First-principles data

According to r²SCAN, Ra2Sr4NiPdO10 (C2/m, #12) (remark: doubtful: it includes the strain energy of another functional's geometry) has a ΔE_mix vs. Immm RaSr2PdO5 and Immm RaSr2NiO5 of 0.456 meV per atom.
According to TM, Ti2Sn (P63/mmc, #194) has a DOS within ~0.4 eV of EF of 0.880 states/eV per atom.
According to r²SCAN, Ta11CdS24 (P-62m, #189) has a DOS within ~0.4 eV of EF of 0.451 states/eV per atom.
According to HSE, Ca2MgS3 (P-3m1, #164) has a formation energy of -2.06 eV/atom.